Calculated properties

A surface Si atom (bonded to O and 2 Si, and to O of the adsorbate; 1.5 Å below the adsorbate-free surface's top heavy atom) beside reacted CO2 (inserted into a surface Si-Si bond) on OH/H-terminated Si(100)-(2×1) (one of each per dimer, all OH on the same side of the dimer row) (coverage = 0.85/nm2) was studied in PBEsol ΔSCF on r2SCAN+rVV10 geometries (remark: other products may be lower), where its core-level Si 2p3/2 binding energy (from the vacuum level of the adsorbate-free surface, calibrated to one measured line) equals 105.32 eV and its core-level Si 2p3/2 binding-energy shift (relative to the substrate's own line) equals 1.61 eV.